According to r²SCAN+rVV10, the (111) surface of Ba2Rh in Fm-3m has a surface energy per unit area of 0.46 J/m^2.